Computed values

| crystal | space group | method | remark | energy of mixing from Cs2KMoBr6 and Cs2KMoCl6 in the Fm-3m structure [meV/atom] |
|---|---|---|---|---|
| Cs2KMoBr3Cl3 | Fmm2 | optPBE-vdW | doubtful: the cell and its end members may not have kept one structure | 3.281 |